Computed values

Pt1 Ta5 (space group No. 65) / MACE-MPA-0 (machine-learned potential) / elastic Debye temperature θ_D 243.2 K
Cu1 Ni1 Ru1 W1 (space group No. 47) / MACE-MPA-0 (machine-learned potential) / elastic Debye temperature θ_D 388.9 K
Ge2 Pd1 Ti2 (space group No. 127) / DFT (PBEsol) / elastic Debye temperature θ_D 441.6 K
F6 Pb1 Sr2 (space group No. 71) / PET-MAD-S 1.6 (machine-learned potential) / elastic Debye temperature θ_D 313.6 K